Simulation summary

Q: What does vdW-DF2 give for EtOH adsorbed on bare WC(0001), ending in W (coverage 1.14 per nm², intact)?
A: The shortest adsorbate–surface O–W distance is 2.35 Å.

Task: estimate the RPBE//r²SCAN+rVV10 result for the reaction N-SiH2Cl* + N → N-SiHCl* + NH (hydrogen abstraction by a radical; following N-H* + SiH2Cl2 → N-SiH2Cl* + HCl; the grafted Si is bonded to one NH of the surface) on β-Si3N4(0001) with respective NH2 and NH surface densities of 6.0 and 6.0 nm⁻² (1.50 nm² cell) (remark: not checked against measurements).
Answer: ΔE‡ relative to the adsorbed reactants 0.31 eV, transition-state energy relative to the separated reactants 0.34 eV, ΔE‡_rev (adsorbed products → TS) 0.28 eV and overall barrier height including desorption, max(E_j − E_i) over all states i and later states j 0.34 eV

Task: estimate the HSE result for the magnesium–vacancy pair moving on the yttrium sublattice in cubic yttrium(III) oxide (Ia-3, #206) (path: the lowest for long-range travel, charge -4) (remark: the pair may not be bound; a rival form or path lies close; not checked against measurements).
Answer: pressure derivative of the migration barrier, dE_m/dP -3.4 Å3, strain derivative of the migration barrier for biaxial strain in the (001) plane (tensile positive), minimum over orientations -42 meV/%, rate of change of the diffusion barrier with equibiaxial tensile strain in the (001) plane, highest value over orientations 181 meV/%, lowest (signed) strain coefficient of the migration energy among orientations, under uniaxial tension along [110] -51 meV/% and upper limit over orientations of the slope of hopping barrier versus tensile strain, uniaxial loading along [110] 101 meV/%

Task: estimate the HSE result for a V_O carrying 2 extra H atoms near the interface of HfO2/SiO2 on a Si0.75Ge0.25(001) substrate strained to Si (2.8 Å into the amorphous SiO2 from interface 1, the upper (001) face of Si0.75Ge0.25 against SiO2) (remark: one site in one model; shallow levels aren't counted).
Answer: charge state with the lowest formation energy at every Fermi level in the Si0.75Ge0.25 gap 0.00 e

Task: estimate the binary-encounter-Bethe (BEB) theory on G0W0 levels//ωB97X-D3(BJ) result for gaseous AuMe(N2) (name: (dinitrogen)(methyl)gold) (remark: not checked against measurements).
Answer: electron-impact TICS at 70 eV 13.2 Å², electron-impact TICS at 100 eV 13.0 Å², electron-impact TICS at 200 eV 10.6 Å², electron-impact TICS at 500 eV 6.40 Å² and electron-impact TICS at 1000 eV 3.92 Å²

Task: estimate the transition-state theory on r²SCAN+rVV10 result for the reaction Si-C + HBr → Si-Br + H-C of one molecule with one Si-C bond in amorphous SiOCN containing 11 atomic percent hydrogen (modeled as Si40O40N18C10H14) (at one 1.88 Å bond picked as typical, with the attacked Si bonded to 2 O, 1 N and 1 C, and the leaving C to 2 H and 2 Si at angles of 106°, 106° and 129° to the bond) (remark: not checked against measurements; the glass is a bond-switching model; may be several orders of magnitude too high; rough, as the saddle's unstable mode wasn't resolved; no tunnelling or back reaction).
Answer: lg k at 25 °C (rate constant k in s⁻¹, reactant molecule already beside the bond) -24.3 and log10 per-bond rate (s⁻¹, equilibrated with 1 bar of gas, 25 °C) -24.3

Q: What does r²SCAN+rVV10 give for SiMe3Cl adsorbed on hydroxylated tetragonal SrTiO3(001), SrO-ended, with 3.3 OH that bridge two Sr and 3.3 lattice OH per nm² (coverage 0.83 per nm², reacted: split into SiC3H9 (on O) and Cl (on Sr), 1 Si-Cl bond opened) (remark: not checked against measurements; the real surface's reconstruction is left out; the surface is metastable, as it has a lower form; other products may be lower)?
A: The ΔE_ads, reactive, from the gas phase (exothermic < 0) is -2.41 eV.

Task: estimate the RPBE result for Zr impurity in the (111) Σ7 twist grain boundary of FCC Cu (one solute atom per 1.16 nm²) (remark: the same calculation in r2SCAN missed its lab check).
Answer: solute segregation energy to the lowest-energy site from a substitutional site in bulk Cu (negative if bound) -0.47 eV

Task: estimate the HSE result for the complex formed by arsenic substituting for silicon and beryllium substituting for silicon in 4H-carborundum (P63mc, #186) (4H polytype, charge 0, spin 1/2, on the hexagonal site of Si and the quasi-cubic site of Si, about C1 symmetry, nucleus: C with 3 Si at 1.86 Å, with the most spin).
Answer: isotropic HFCC for ¹³C 69.7 MHz, dipolar part of the ¹³C hyperfine interaction, (A∥ − A_iso)/2 52.1 MHz, site spin magnetisation (Voronoi-cell integration) 0.569 electrons, s-projected spin magnetization within the atom's PAW sphere 0.020 electrons and site-projected net spin of p character (PAW sphere) 0.295 electrons

Q: What does r²SCAN give for an O atom (bonded to 2 In and 1 Ga; 2.84 Å from the defect) at an O vacancy (charge +2; the missing O was bonded to 2 In and 1 Ga; nearest metals In at 2.3 Å, Ga at 2.3 Å, In at 2.4 Å, Ga at 3.2 Å and In at 3.4 Å) in amorphous In-Ga oxide (In:Ga = 3:1) (remark: such values missed their lab check; a learned potential made the glass; includes a lasting rearrangement of the glass)?
A: The oxygen-17 quadrupolar coupling C_Q is 6.10 MHz and the η (EFG) is 0.34.

Task: estimate the DD-PBE0 on HSE06 geometries result for W on Hf's site in HfZrO4 (Pc) (polar orthorhombic phase, Hf and Zr in alternate (001) planes, charge 0, spin 1, about C1 symmetry, nucleus: O with 1 Hf at 2.05 Å, 1 W at 2.12 Å and 1 Zr at 2.13 Å, 2.12 Å from the atom with the most spin).
Answer: isotropic ¹⁷O HFCC 0.52 MHz, A_dip(¹⁷O) (A∥ = A_iso + 2A_dip) 1.81 MHz, quadrupolar coupling constant χ of oxygen-17 2.41 MHz and site spin magnetisation (Voronoi-cell integration) 0.058 electrons

Q: What does RPBE at r²SCAN's lattice give for the complex formed by silicon substituting for gallium and the gallium vacancy in cubic gallium(III) arsenide (charge 0, Cs symmetry, local vibrational mode: the highest of 3) (remark: the ground state's spin is unsure)?
A: The harmonic vibrational frequency (64-site supercell, single k-point) is 378 1/cm.

Q: What does r²SCAN+rVV10 give for one Kr atom in a-Ta2O5 (at one cell's bottleneck, in a ring of 6 Ta and 6 O atoms, centred 1.27 Å from the nearest atom of the undisturbed glass, closest contact Kr to O 2.65 Å, at the transition state) (remark: a learned potential made the glass; bonds of the glass change)?
A: The Bader atomic charge Q(Kr) is 0.06 e, the max. glass-atom displacement is 1.46 Å and the E_strain (glass) is 2.39 eV.

Task: estimate the r²SCAN+rVV10 result for the band of the symmetric Si-C stretch of CH3 bonded to Si (one mode per cell) at the reacting site after the step SiMe3(NMe2) → SiMe3* + NMe2* on Mo(110) with 0.5 ML O in threefold hollows, (2×1) (1.1 nm² cell) (remark: such values missed their lab check in r2SCAN+rVV10; the product may have lower forms).
Answer: band position (harmonic approximation) 626 1/cm and harmonic frequency ω of the deuterated analog (D for H) 559 1/cm

Task: estimate the HSE result for the complex formed by zinc substituting for gallium and the gallium vacancy in alpha-gallium(III) nitride (charge -1, spin 3/2, about C1 symmetry).
Answer: sum of Ga atomic spin populations -0.04 electrons, sum of N atomic spin populations 3.03 electrons and sum of Zn atomic spin populations 0.01 electrons

Q: What does HSE06-D3(BJ)//r²SCAN+rVV10 give for the reaction GaCl(g) → GaCl* (adsorption of a growth species) on clean InN(000-1) surface with indium adatoms in a (2×2) arrangement (1.30 nm² cell) (remark: not checked against measurements; a bond of the slab itself opens)?
A: The E_ads (negative for exothermic adsorption) is -3.65 eV.

Task: estimate the r²SCAN+rVV10 result for a Si atom (in ClSi; bonded to Cl, and to 4 W of the surface) of reacted SiCl2 (split into ClSi (on W) and Cl (on W)) on adsorbate-free W(110) (coverage 0.88 per nm²) (remark: other products may be lower).
Answer: length of the Si–Cl bond 2.05 Å, closest Si–W contact distance to the surface 2.42 Å, longest Si–W(surf) bond length 2.86 Å and z coordinate relative to the highest non-hydrogen atom of the slab without adsorbate 1.8 Å

Task: estimate the LAK on r²SCAN geometries result for an O atom (bonded to 1 In and 3 Ga at 1.87 to 2.19 Å) in amorphous In-Ga oxide (In:Ga = 1:5) (defect-free, quenched sample 8) (remark: such values missed their lab check; a learned potential made the glass).
Answer: oxygen-17 quadrupolar coupling C_Q -1.48 MHz

Task: estimate the r²SCAN result for a Ga atom (bonded to 4 O; 2.98 Å from the defect) at an O vacancy holding one H (charge -1; as H on metal; the missing O was bonded to 2 Ga and 1 Zn; nearest metals Ga at 1.3 Å, Ga at 1.7 Å, Zn at 2.1 Å, Ga at 3.0 Å and Ga at 3.5 Å) in amorphous In-Ga-Zn oxide (In:Ga:Zn = 1:4:1) (remark: such values missed their lab check; a learned potential made the glass; metals trap two of the electrons, and in HSE06 such forms are almost never as stable as charge +1).
Answer: ⁷¹Ga quadrupole coupling C_Q (eQV_zz/h) -17.1 MHz and η (EFG) 0.71

Task: estimate the r²SCAN result for nitrogen substituting for oxygen in monoclinic zirconium oxide (P21/c, #14) (on the O site with 3 Zr neighbours at a mean 2.09 Å, net spin 1 μB at charge +2 and 0 μB at charge +1, in a metastable form at charge +2) (remark: one charge is never the lowest (negative U); such barriers missed their lab check, and real ones can be far lower).
Answer: classical electron trapping barrier from configuration-coordinate potential energy curves, defect charge +2 before capture 0.97 eV and ΔE_b for e⁻ capture (Marcus), initial charge state +2 0.90 eV

Task: estimate the rev-vdW-DF2 result for solid Fe(C10H14O2)(CO)3 (C10H14O2 has SMILES CCCC(=O)OC1=CC=CCC1) (molecular crystal, space group P21/c, 4 formula units per primitive cell).
Answer: mean Fe–C bond distance 1.950 Å, shortest intermolecular oxygen–carbon contact distance 3.04 Å, min. intermol. H-H dist. 2.18 Å, shortest intermolecular oxygen–hydrogen contact distance 2.48 Å and shortest intermolecular iron–carbon contact distance 4.34 Å

Task: estimate the LAK with a full core hole on r²SCAN geometries result for an O atom (neighbours Zn at 1.96 Å (which has 5 O), In at 2.09 Å (5 O), In at 2.14 Å (5 O), In at 2.40 Å (6 O)) in a-InGaZnO (In:Ga:Zn = 5:1:6) (defect-free, quenched sample 7, rearranged to a lower form, 1 eV broadening, energy scale calibrated to ZnO's measured peak) (remark: such values missed their lab check; a learned potential made the glass).
Answer: O K-edge onset energy (σ = 0.25 Mb) 531.19 eV, O K-edge XAS centroid (528–548 eV) 538.57 eV, position of the 1st of 5 absorption peaks at the O K edge 532.6 eV, position of the 2nd of 5 oxygen K-edge absorption peaks 538.1 eV, energy of the 3rd of 5 peaks in the O K-edge XAS spectrum 540.5 eV and photon energy of the 4th of 5 absorption maxima at the oxygen K edge 543.9 eV

Q: What does r²SCAN+rVV10 give for the band of the antisymmetric Ru-O stretch of O bonded to Al and three Ru (one mode per cell) at the reacting site after the step AlMe3 → AlMe2* + Me* on Ru(0001), with a quarter layer of O in hcp hollows (2×2) (1.0 nm² cell) (remark: the product may have lower forms)?
A: The ⟨d⟩ of the stretching bonds is 2.125 Å and the Cartesian force constant of the bonded pair projected onto the bond axis is 5.3 eV/Å².

Q: What does optB88-vdW//rev-vdW-DF2 give for the reaction CHNH* → CNH* + H* on Al-terminated Ni2Al3(10-11) (remark: the same calculation in rev-vdW-DF2 missed its lab check)?
A: The activation energy (E_a) relative to the adsorbed reactant state is 2.04 eV.